At the DFT-PBE level, neutral H_i in TiSi3O8 (space group C2/m) (simulation box of 36 atoms) shows a total magnetic moment per cell of 1 μB and a largest on-site spin moment of 0.346 μB.

According to DFT (r2SCAN), a neutral Ca-on-Fe antisite in CaFeP2O7 (space group P-1) (44-atom cell) has a total magnetic moment per cell of 12 μB and a largest on-site spin moment of 3.455 μB.

At the DFT (r2SCAN) level, neutral v_Al (site 1 of 5) in Al5InN6 (space group Cm) (simulation box of 36 atoms) shows a total magnetic moment per cell of 3.001 μB.

At the DFT-PBEsol level, N substituting for O (site 2 of 6) in MgZn5O6 (space group P3m1) (1 in 18) (remark: doubtful) shows a total magnetic moment per cell of 0.362 μB and a largest on-site spin moment of 0.104 μB.

At the PBE+D3 level, neutral v_Mg (site 2 of 2) in ordered Mg0.375Cd0.25Zn0.375Se (space group Cmm2) (simulation box of 32 atoms) (remark: doubtful) shows a total magnetic moment per cell of 0.111 μB and a largest on-site spin moment of 0.016 μB.

At the PBE0 level, Cl substituting for S (site 1 of 3) in WMoS3Te (space group P3m1) (16.7% Cl) (remark: doubtful) shows a total magnetic moment per cell of 0.111 μB and a largest on-site spin moment of 0.089 μB.

According to DFT-PBE, C_N (site 2 of 4) in GeSi2N4 (space group Cc) (1 of 16 replaced) has a total magnetic moment per cell of 0.998 μB and a largest on-site spin moment of 0.342 μB.

At the PBEsol+D3(BJ) level, Pb_Ga in AlGaInN3 (space group P3m1) (1 of 4 replaced) (remark: doubtful) shows a total magnetic moment per cell of 0.110 μB and a largest on-site spin moment of 0.021 μB.

According to DFT-PBEsol, Sb_S (site 6 of 6) in ordered Mg0.125Zn0.875S0.75Se0.25 (space group P3m1) (5.56% Sb-doped) (remark: doubtful: the moment doesn't fit the electron count, so bands are partly filled on this k-mesh) has a total magnetic moment per cell of 0.750 μB and a largest on-site spin moment of 0.167 μB.

At the DFT-PBE level, neutral v_P (site 2 of 4) in ordered Ga0.75Al0.25P (space group P3m1) (simulation box of 32 atoms) (remark: doubtful) shows a total magnetic moment per cell of 0.218 μB and a largest on-site spin moment of 0.028 μB.

At the PBE+D3(BJ) level, As substituting for S (site 2 of 3) in Sn2S3Se (space group P3m1) (under +1% of biaxial strain in the (0001) plane, 1 in 12) (remark: doubtful) shows a total magnetic moment per cell of 0.100 μB and a largest on-site spin moment of 0.015 μB.

According to DFT-PBE, Co_Cr in ZrCrAgSe4 (space group P2/m) (1 of 4 replaced) has a total magnetic moment per cell of 9 μB and a largest on-site spin moment of 2.764 μB.